First-principles data

tetragonal intermetallic Pt2AuCuPd4 (#139); EAM (force field); elastic constant C44 77.74 GPa; highest zone-centre vibration of the computed cell 217.5 cm⁻¹; energy of mixing from Pt2AuCu5 and Pt2AuPd5 in the I4/mmm structure 2.013 meV/atom; Poisson's ratio (Hill average) 0.381; longitudinal speed of sound in a polycrystal 4.371 km/s; transverse speed of sound in a polycrystal 1.919 km/s
copper sulfate, two-dimensional structure; HSE06; computed gap between filled and empty levels 3.510 eV; largest spin moment on one atom 0.750 μB
tetragonal zirconium nickel phosphide ZrNi4P2 (#136), substitutional hafnium impurity at the zirconium site (HfZr), 1/4 substitution; r2SCAN+SOC (remark: doubtful: the average over energy may be far from the value at the Fermi level itself, and can even change the other way); density of states within about 0.4 eV of the Fermi level 0.671 states/eV per atom
monoclinic intermetallic ScAg8Zn2 (#12); PBEsol; volume 16.4 Å³/atom
rhombohedral silver tin selenide Ag4Sn2Se5 (#166); PET-MAD-S 1.6 (machine-learned potential); volume 25.4 Å³/atom
LuCu2O4 (I41/a); PBEsol+DMFT; largest lasting moment of a d shell in the paramagnet 0.326 μB; largest instantaneous moment of a d shell 0.863 μB; mass enhancement of the quasiparticles 2.066
FeNi3P2 (C2/c), (001) surface, 10.3 Å film; PBEsol; net magnetic moment 0.09 μB/atom
(0001) hexagonal lithium zinc silicide Li2ZnSi surface (#194), 4.1 Å thin film; HISS (remark: doubtful: this k-mesh is coarse for a metal); ionization energy 2.19 eV
tetragonal intermetallic La5Cu2Bi (#140), substitutional calcium impurity at the lanthanum site (CaLa) (12-fold site), 1/20 substitution; PET-OMAD-S (machine-learned potential) (remark: doubtful: the cells may differ in a second way, such as a distortion that only some of them made, so their differences needn't come from the stated change); substitution energy -0.01 eV
monoclinic vanadium tantalum oxide VTaO4 (#13), neutral vanadium vacancy defect (Va_V), 24 atoms/cell; PBEsol; density of states within about 0.4 eV of the Fermi level 0.322 states/eV per atom; spin polarisation near the Fermi level 93.75 %; net spin moment of the cell 3 μB; largest spin moment on one atom 1.162 μB
cubic rubidium vanadium nitride RbVN2 (#227); r2SCAN0; computed widest gap near the Fermi level 2.172 eV; computed gap between filled and empty levels 2.172 eV
rhombohedral ordered Sn0.125Ge0.75Si0.125 (#146), neutral germanium antisite on the tin site (GeSn), 32 atoms/cell; r2SCAN; density of states within about 0.4 eV of the Fermi level 0.126 states/eV per atom